Simulation summary

[r2SCAN+rVV10] CuO (P42/mmc) (remark: doubtful: the average over energy may be far from the value at the Fermi level itself, and can even change the other way): DOS within ~0.4 eV of EF = 0.572 states/eV per atom